DFT results

r2SCAN-D4//PBE0-D3(BJ) predicts that the gas-phase reaction Al(NMe2) → Al + NMe2 (remark: not checked against measurements) has a bond dissociation enthalpy at 298 K of 347.4 kJ/mol.